Calculated properties

When tetragonal YRh3P in No. 107 is calculated with PBEsol, the cell parameter a is 3.937 angstrom, the c-axis lattice parameter is 10.34 angstrom, the mass density is 8.883 g/cm3 and the mean nearest-neighbour distance is 2.373 angstrom. When rhombohedral Pb7STe6 in No. 166 is calculated with r2SCAN, the cell parameter a is 4.564 angstrom, the c-axis lattice parameter is 78.17 angstrom, the mass density is 7.942 g/cm3 and the mean nearest-neighbour distance is 3.212 angstrom. We ran r2SCAN on monoclinic Rb2TeBr4I2 in No. 12 and found that its cell parameter a is 13.78 angstrom, its cell length b is 7.829 angstrom, its c-axis lattice parameter is 7.988 angstrom, its mass density is 4.091 g/cm3, its mean nearest-neighbour distance is 2.975 angstrom and its β angle of the conventional unit cell is 124.8 °. We ran r2SCAN on PdNi2Sn4 in R-3m (at 4 GPa) and found that its cell parameter a is 4.106 angstrom, its c-axis lattice parameter is 26.52 angstrom, its mass density is 8.986 g/cm3, its mean nearest-neighbour distance is 2.590 angstrom, its minimum distance from Pd to its nearest neighbors is 2.621 angstrom and its distance from Pd to its farthest first-shell neighbor is 2.740 angstrom.